crystal, space group, system, method, remark, result
zinc-blende GaAs, F-43m, "interstitial Mo, in the lowest form on its migration path", HSE06, the same calculation in r2SCAN missed its lab check, "P_min (q = +2, EF at VBM), lowest principal value of the elastic dipole tensor Pij (P > 0 for expansion) 4.6 eV; intermediate principal value of the elastic dipole tensor (positive = expansive) for charge state +2, Fermi level at the VBM 6.1 eV; largest eigenvalue of the defect force-dipole tensor at charge +2, with the Fermi level at the valence band edge (positive when the defect expands the lattice) 6.1 eV"
amorphous Ga-Zn oxide (Ga:Zn = 5:1), -, "Ga atom (bonded to 4 O at 1.84 to 1.87 Å), defect-free, quenched sample 4", r2SCAN with semicore states, such values missed their lab check; a learned potential made the glass, ⁷¹Ga NMR quadrupolar coupling parameter C_Q 16.6 MHz
the reaction HCOOH* → HCO* + OH* on Mo(110) precovered with 2.3 acac per nm², -, "1.75 nm² cell, acac: acetylacetonate", rev-vdW-DF2, this method missed its lab check on clean surfaces' barriers; the layer has a lower arrangement that the search missed; the clean surface's cell may differ in width, "ETS(covered) − ETS(clean), both relative to the gas phase 0.87 eV"
Y-O bond breaking by H3PO4(aq) in Y2O3 modeled as an Y(OH)F(H2O)-OY(OH)2(H2O) cluster, -, "extra explicit waters: 3, etchant: 1 M, path: new group binds to the metal first", PBE0-D3(BJ)/SMD//B3LYP-D4, "this method missed its lab check; includes the metal's uptake of water; the metal may hold too few waters; forms with a further bridge, which can be much lower, were left out", "Gibbs free energy of the reactant complex relative to the separated reactants at 25 °C -134.3 kJ mol⁻¹; Gibbs free energy of the first transition state (Y-O bond formation) relative to the separated reactants at 25 °C -122.6 kJ mol⁻¹; Gibbs energy change at 25 °C from the separated reactants to the first intermediate (bond uncleaved, metal bearing a new group other than water) -157.2 kJ mol⁻¹"
clean (010) surface of the β polymorph of Ga2O3, -, "band of the symmetric C-H stretch of CH3 bonded to N (2 modes per cell) at the reacting site after the step SiMe3(NMe2) → SiMe3* + NMe2*, simulation cell of 1.4 nm²", PBEsol, such values missed their lab check in r2SCAN+rVV10; the product may have lower forms, intensity-weighted band centre (harmonic) 2921 1/cm
O vacancy near the a-Al2O3/monolayer-WSe2 interface, -, "distance to interface 2 = 2.5 Å, in a-Al2O3, Al coordination number 3", HSE06+D3(BJ), one site in one model, "net spin magnetic moment in charge state 0 0.00 Bohr magnetons; shortest distance between Al atoms on opposite sides of the vacancy, charge state 0 2.71 Å"
Q³ α-cristobalite SiO2(101) surface (4.9 SiOH nm⁻²), -, "band of the antisymmetric C-H stretch of CH3 bonded to Si (4 modes per cell) at the reacting site after the step O-H* + SiMe3(OMe) → O-SiMe2(OMe)* + CH4, simulation cell of 1.6 nm²", rev-vdW-DF2, not checked against measurements; the product may have lower forms, per-cell infrared absorption intensity for light polarized normal to the surface 4.7 km/mol
the reaction CH3CH2NCH2* → CH2CH2NCH2* + H* on Al-terminated Ni2Al3(10-11), -, -, rev-vdW-DF2, not checked against measurements, reaction energy with each species adsorbed separately 0.13 eV
amorphous 2:1:3 indium-gallium-zinc oxide, -, "O atom (neighbours Zn at 1.92 Å (which has 4 O), Zn at 2.00 Å (4 O), Zn at 2.16 Å (4 O), In at 2.16 Å (5 O); 2.33 Å from the defect) at an O vacancy holding one H (charge +1; as H on metal; the missing O was bonded to 3 In and 1 Zn; nearest metals In at 2.0 Å, Zn at 2.3 Å, In at 2.4 Å, In at 2.5 Å and Zn at 2.8 Å)", HSE06 ΔSCF on r2SCAN geometries, "not checked against measurements; a learned potential made the glass; without the cell's charged background, about 0.2 eV higher per unit of positive charge", ΔBE(O 1s) relative to the O mean in the defect-free film -0.36 eV
ligand release Al(CH3CH(CH2)CH3)Br* → AlBr* + CH3CH(CH2)CH3* on the Al-terminated D023 ZrAl3(110) slab, -, -, optB88-vdW//rev-vdW-DF2, the same calculation in rev-vdW-DF2 missed its lab check, "forward barrier Ea,fwd, referenced to the adsorbed reactant 0.49 eV"
amorphous 1:2:1 indium-gallium-zinc oxide, -, "Ga atom (bonded to 4 O; 2.88 Å from the defect) at interstitial H (charge -1; as a hydroxyl; nearest metals Ga at 2.2 Å, Zn at 2.4 Å, Zn at 2.5 Å, Ga at 2.5 Å and Zn at 2.6 Å)", r2SCAN, "not checked against measurements; a learned potential made the glass; metals trap two of the electrons, and in HSE06 such forms are almost never as stable as charge +1; includes a lasting rearrangement of the glass; without the cell's charged background, about 0.2 eV higher per unit of positive charge; with the core hole its sign may differ", "initial-state Ga 1s core-level binding energy shift relative to the Ga average in the defect-free film 0.10 eV; Ga 1s BE shift (initial state only, same atom, defective minus pristine) 0.06 eV"
reaction Ti(CH3)2Cp2* → Ti(cyclo[CCHCHCHCH])(CH3)2(Cp)* + H* on N/Ti-terminated TiN(100), -, -, harmonic transition-state theory on RPBE//rev-vdW-DF2, "the reactant is unbound in this method, so this means little", log10 of the rate constant of the forward reaction in s⁻¹ at 200 °C -5.1; log10 of the rate constant of the forward reaction in s⁻¹ at 300 °C -2.2; log10 of the rate constant of the forward reaction in s⁻¹ at 400 °C -0.1